First-principles data

When NeV2S4 (space group C2/m) is calculated with r2SCAN meta-GGA (remark: the magnetic order is undecided), the magnetization M is 0.29 Bohr magnetons per atom. When Ba5HgSb3 (space group P63/mcm) is calculated with r2SCAN meta-GGA, the magnetization M is 0.00 Bohr magnetons per atom. When SrTc2O8 (space group I-4) is calculated with DFT (PBE), the magnetization M is 0.00 Bohr magnetons per atom. When monoclinic NbSBr (space group #11) is calculated with r2SCAN+rVV10, the magnetization M is 0.00 Bohr magnetons per atom. We ran r2SCAN meta-GGA on trigonal La3Sb2As (space group #164) and found that its magnetization M is 0.00 Bohr magnetons per atom. We ran r2SCAN meta-GGA on monoclinic Cu4Cs2ClF11 (space group #13) and found that its magnetization M is 0.00 Bohr magnetons per atom. When tetragonal Ti2La3N6 (space group #139) is calculated with r2SCAN meta-GGA, the magnetization M is 0.00 Bohr magnetons per atom. When orthorhombic Pb4AuRb3 (space group #59) is calculated with r2SCAN+rVV10, the magnetization M is 0.00 Bohr magnetons per atom. When tetragonal Pt2BaSb2 (space group #129) is calculated with r2SCAN meta-GGA, the magnetization M is 0.00 Bohr magnetons per atom. When monoclinic SCl3 (space group #12) is calculated with r2SCAN+D4, the magnetization M is 0.00 Bohr magnetons per atom. When LuTaGe (space group I4/mmm) is calculated with r2SCAN meta-GGA, the magnetization M is 0.13 Bohr magnetons per atom. We ran r2SCAN+rVV10 on Ni3Bi2S2 (space group Pmm2) and found that its magnetization M is 0.00 Bohr magnetons per atom. We ran HSE06 hybrid DFT on orthorhombic CuCs2As (space group #63) and found that its magnetization M is 0.00 Bohr magnetons per atom. When triclinic Mn2MgNaO4 (space group #2) is calculated with r2SCAN+U, the magnetization M is 0.00 Bohr magnetons per atom. When tetragonal CoLa2O2S2 (space group #137) is calculated with r2SCAN meta-GGA, the magnetization M is 0.00 Bohr magnetons per atom. When orthorhombic ReTiBa4O8 (space group #65) is calculated with r2SCAN meta-GGA, the magnetization M is 0.00 Bohr magnetons per atom. We ran r2SCAN meta-GGA on AcAgO3 (space group Pm-3m) and found that its magnetization M is 0.00 Bohr magnetons per atom. We ran r2SCAN meta-GGA on cubic TlLiRb2F6 (space group #225) and found that its magnetization M is 0.00 Bohr magnetons per atom. When hexagonal CuRh2Ba3As3 (space group #189) is calculated with r2SCAN meta-GGA, the magnetization M is 0.00 Bohr magnetons per atom. When orthorhombic MgCa2P2 (space group #72) is calculated with LAK, the magnetization M is 0.00 Bohr magnetons per atom. We ran DFT (PBE) on CsMgP (space group P4/nmm) and found that its magnetization M is 0.00 Bohr magnetons per atom. We ran r2SCAN+U+rVV10 on tetragonal FeSr2O3Br (space group #129) and found that its magnetization M is 0.00 Bohr magnetons per atom. We ran r2SCAN meta-GGA on tetragonal AlBeNbH8 (space group #111) and found that its magnetization M is 0.00 Bohr magnetons per atom. We ran DFT (PBE) on tetragonal IrTa2 (space group #140) and found that its magnetization M is 0.00 Bohr magnetons per atom. When K3N2F9 (space group R32) is calculated with r2SCAN+rVV10, the magnetization M is 0.00 Bohr magnetons per atom. We ran DFT (PBE) on orthorhombic CoDyB2 (space group #62) (remark: 4f moments left out) and found that its magnetization M is 0.00 Bohr magnetons per atom. When trigonal TiMnAgI6 (space group #149) is calculated with r2SCAN+U+rVV10 (remark: the magnetic order is undecided), the magnetization M is 0.67 Bohr magnetons per atom. When tetragonal UAuAcO6 (space group #82) is calculated with r2SCAN+rVV10, the magnetization M is 0.00 Bohr magnetons per atom. When tetragonal Bi2InK (space group #139) is calculated with DFT-LDA, the magnetization M is 0.00 Bohr magnetons per atom. We ran r2SCAN meta-GGA on CsNaCa2Bi2 (space group P-3m1) and found that its magnetization M is 0.00 Bohr magnetons per atom. When trigonal Ga2Ir3Fe (space group #164) is calculated with DFT (PBE), the magnetization M is 0.70 Bohr magnetons per atom. We ran r2SCAN+rVV10 on Zr2Te3Cl4 (space group Cm) and found that its magnetization M is 0.00 Bohr magnetons per atom.